{"formula": "Zr(0001) on Zr-ended SrZrO3(010) (orthorhombic perovskite structure)", "xc": "r2SCAN+rVV10", "remark": "this method failed a lab check: a work of adhesion's change between two substrates", "interfacial work of separation [J m⁻²]": 2.00, "work of adhesion (capped at twice the metal surface energy) [J m⁻²]": 2.00, "wetting angle [deg]": 88.5}
{"formula": "HoRh(111) [Pm-3m] deposited on SnF4(001) [I4/mmm]", "xc": "r2SCAN+rVV10", "remark": "this method failed a lab check: work of separation", "interfacial work of separation [J m⁻²]": 4.56}
{"formula": "HfTe3(001) [P2_1/m] deposited on WO3(001) [P4/nmm]", "xc": "r2SCAN+rVV10", "remark": "this method failed a lab check: work of separation", "interfacial work of separation [J m⁻²]": 0.320}
{"formula": "BaSe(100) [Fm-3m] deposited on BaTiO3(100) [P4mm]", "xc": "r2SCAN+rVV10", "interfacial work of separation [J m⁻²]": 0.665, "smallest cross-interface atomic separation [Å]": 2.69, "interfacial dipole shift [eV]": -0.566}
{"formula": "Pm-3m CoAl(111) on Pm-3m NiAl(111), fit 4", "xc": "r2SCAN+rVV10", "interfacial work of separation [J m⁻²]": 6.02, "smallest cross-interface atomic separation [Å]": 2.43, "work function difference (CoAl minus NiAl) [eV]": 0.245}
{"formula": "Ca4Sb2O(001) [I4/mmm] deposited on Ca3BiN(100) [Pm-3m], lattice match 2", "xc": "r2SCAN+rVV10", "interfacial work of separation [J m⁻²]": 1.10, "smallest cross-interface atomic separation [Å]": 2.22, "interfacial dipole shift [eV]": 0.368}
{"formula": "Fm-3m ZrO2(111) on P21 Te2O5(10-1)", "xc": "r2SCAN+rVV10", "interfacial work of separation [J m⁻²]": 1.27, "smallest cross-interface atomic separation [Å]": 1.90, "interfacial dipole shift [eV]": -0.558}
{"formula": "F-43m BAs(110) on P212121 BeO2H2(001)", "xc": "r2SCAN+rVV10", "interfacial work of separation [J m⁻²]": 1.03, "smallest cross-interface atomic separation [Å]": 1.52, "interfacial dipole shift [eV]": 1.77}